RuIr2NbO8 (Cmm2), +0.8% uniaxial strain along [001] / MACE-MPA-0 (machine-learned potential) / volume: 11.4 Å³ per atom